DFT results

Cr2TiTe2Se2 [Cm] (1 + 1 superlattice) was studied in vdW-DF2, where its net magnetic moment equals 1.08 μB/atom. Mn₄Fe intermetallic [I4/m, #87] was studied in DFT-PBEsol, where its net magnetic moment equals 1.09 μB/atom. Within DFT (r2SCAN), TiMnCo₄Sn₂ intermetallic [P4/mmm, #123] ((1,1) superlattice) is found to have a net magnetic moment of 0.88 μB/atom. Within DFT-PBEsol, Nb₂CoIrNi₈ intermetallic [P-4m2, #115] ((1,1) superlattice) is found to have a net magnetic moment of 0.24 μB/atom. Within DFT (LDA), TaFe4Zn [F-43m] is found to have a net magnetic moment of 0.81 μB/atom. Fe₂Pd₄CuAg intermetallic [P4/mmm, #123] ((1,1) superlattice) was studied in WC, where its net magnetic moment equals 0.88 μB/atom. TiNi₂Pt₂ intermetallic [P2/m, #10] ((1,1) superlattice) was studied in DFT (r2SCAN), where its net magnetic moment equals 0.30 μB/atom. Fe₄CoIr₇ intermetallic [Cmmm, #65] was studied in HSEsol (remark: not the ground state), where its net magnetic moment equals 1.38 μB/atom.